ordered PbZnSe0.5Te1.5 (P-4m2), at a pressure of 3 GPa by r2SCAN => change in volume -7.539 %
Ni7Cu2 intermetallic (P-31m), at a pressure of 12 GPa by PBEsol => change in volume -4.835 %
magnesium tin oxide MgSn5O6 (P4mm), at a pressure of 1.5 GPa by rev-vdW-DF2 => change in volume -5.509 %
In3Te2 (R-3m), at 2 GPa by r2SCAN => change in volume -5.033 %
mercury bromide HgBr2 (Cmc21), at a pressure of 1.5 GPa by r2SCAN+D3(BJ) (remark: doubtful) => change in volume -9.498 %
F (R-3m), at a pressure of 4 GPa by HSE06+D3 (remark: doubtful: two programs disagree under rVV10) => change in volume -25.18 %
body-centered cubic F6S, at a pressure of 8 GPa by HSE06+D3 (remark: doubtful: two programs disagree under rev-vdW-DF2) => change in volume -21.14 %
Co5CuAl4 intermetallic (P4/mmm), at a pressure of 10 GPa by r2SCAN => change in volume -5.105 %
CdHg3MgTe5 (R3m), at 4.5 GPa by HSE06 => change in volume -8.733 %
Ge2Ni7Si2 (P3m1), at a pressure of 3 GPa by r2SCAN => change in volume -1.532 %
ordered Mg0.2Cd0.4Hg0.4S (R3m), at a pressure of 4 GPa by r2SCAN => change in volume -5.699 %
calcium magnesium telluride Ca4MgTe5 (R-3m), at a pressure of 6 GPa by HSE06 => change in volume -10.86 %
Ti3Co13 (P-6m2), at 4 GPa by r2SCAN (remark: doubtful) => change in volume -1.898 %
indium gallium sulfide InGaS3 (P61), at a pressure of 3 GPa by HSE06 => change in volume -7.833 %
tin sulfide SnS2 (R-3m), at a pressure of 4 GPa by r2SCAN+D3(BJ) => change in volume -9.123 %
Sb2S3 (R-3c), at 0.5 GPa by HSE06 => change in volume -4.208 %